{"formula": "4H-SiC", "sg": "P63mc", "case": "vanadium (V, which isn't a vacancy) on Si's site, 4H polytype, charge -1, spin 1, on the quasi-cubic site of Si, about C3v symmetry, nucleus: V with 4 C at 2.02 to 2.06 Å, part of the defect and with the most spin", "xc": "PBEsol on HSE06 geometries", "remark": "transition-metal guests' couplings missed their lab check; the orbital term is left out, and may be large", "isotropic ⁵¹V hyperfine coupling a [MHz]": -61.1, "axial ⁵¹V hyperfine coupling b (A∥ = a + 2b) [MHz]": 5.01}